Simulation summary

BiAlTe3 (P21/m), (010) surface, 8.3 Å film
functional: DFT-HSE06
ionisation energy: 5.57 eV

monoclinic HO2Tb, (0 1 0) surface plane, 3.6 Å thin film
functional: GAM
ionisation energy: 3.04 eV

N6OP4 (Pnnm), (0 1 0) surface plane, 3.4 Å thin film
functional: DFT-PBEsol
ionisation energy: 5.99 eV

Te4Tl4Zr (C2/m), (1 1 0) surface plane, 4.0 Å thin film
functional: HISS+SOC
ionisation energy: 4.57 eV

S4SnZr (Cm), two-dimensional crystal, thickness of 4 layers
functional: rVV10
ionisation energy: 6.54 eV

Cs2SnTe4Zn2 (C2/m), (0 1 0) surface plane, 9.0 Å thin film
functional: DFT-r2SCAN
ionisation energy: 4.05 eV

O3PdSe (C2/m), two-dimensional crystal, thickness of 2 layers
functional: r2SCAN+rVV10
ionisation energy: 4.99 eV

SrMnF6 (R-3m), (11-20) surface, 3.6 Å film
functional: DFT-HSE06
ionisation energy: 10.47 eV

Cd2KNaSb2 (P-3m1), (11-20) surface plane, 4.8 Å thin film
functional: PBEsol+D3
ionisation energy: 3.82 eV

AlInN2 (Pna21), (0 1 0) surface plane, 6.6 Å thin film
functional: DFT-PBEsol
ionisation energy: 5.61 eV

BaF6V2 (P-31m), (10-11) surface plane, 14.3 Å thin film
functional: DFT-HSE06
remark: not the ground state
ionisation energy: 4.02 eV

BiClF2 (Cmcm), (0 0 1) surface plane, 7.2 Å thin film
functional: DFT-HSE06
ionisation energy: 8.88 eV

PbS2Sn (Pmmn), (1 0 0) surface plane, 8.2 Å thin film
functional: DFT-r2SCAN
ionisation energy: 4.61 eV

Ga2SSe (Pm), two-dimensional crystal, 1L
functional: PBEsol+D3(BJ)
ionisation energy: 5.98 eV

AlGa3P2Sb2 (R3m), (11-20) surface plane, 10.2 Å thin film
functional: DFT-HSE06
ionisation energy: 5.20 eV

Mg2TaN3 (C2/c), (110) surface, 5.0 Å film
functional: vdW-DF-C09
ionisation energy: 4.33 eV